DFT-HSE06 predicts that τ-AlMn ((110) in-plane biaxial strain of -2.4%) has a calculated bandgap energy of 0.00 eV.

HISS gives As3Au4Ba2Ca2P (space group Cm, monoclinic) (P = 2 GPa) a calculated bandgap energy of 0.00 eV.

r2SCAN0 gives SeTe5Zn6 (space group P3m1, trigonal) a calculated bandgap energy of 2.59 eV.

DSH gives BaBr3H3O3Sr2 (space group R3, rhombohedral) a calculated bandgap energy of 7.26 eV.